Simulation summary

| compound | symmetry | case | theory | remark | result |
|---|---|---|---|---|---|
| TaMoN | P4/nmm | tungsten substitutional on tantalum, 12.5% W | PBE | - | unit cell dimension a 3.086 angstrom; lattice constant c 7.822 angstrom; average distance from the dopant site to its 5 nearest neighbors 2.209 angstrom; relative variation of the volume per atom -0.423 % |
| Ga3AlP3As | Cm | (010) surface, 3.9 Å film | PBEsol | - | ionization potential (IP) 5.57 eV |
| indium sesquioxide (In2O3) | C2/m | (100) face, 6.4 Å film | r2SCAN+D3(BJ) | doubtful: it includes the strain energy of another functional's geometry | surface energy γ 0.85 J/m^2 |
| HfSn3O8 | C222 | antimony substitutional on tin (site 2 of 2), 1 in 12 | rev-vdW-DF2 | - | computed width of the largest electronic gap close to E_F 1.633 eV; computed E_LUMO − E_HOMO 0.000 eV |